DFT results

r2SCAN run on Rh-Pt compound RhPt3 (I4/mmm, no. 139) finished: theoretical band gap = 0.00 eV
r2SCAN run on Al2BP3 (P3m1, no. 156), at 3 GPa finished: a = 3.614 Å, c = 9.061 Å, density = 2.554 g/cm3, average nearest-neighbor distance = 2.155 Å, shortest P–neighbor distance in the first coordination shell = 1.961 Å, maximum first-shell bond length around phosphorus = 2.345 Å